r2SCAN+rVV10 run on Sc5W3IrHg (No. 160) finished: cell volume per atom = 18.3 A^3/atom
DFT-PBEsol run on TiMoN2 (Pmmn) finished: cell volume per atom = 9.5 A^3/atom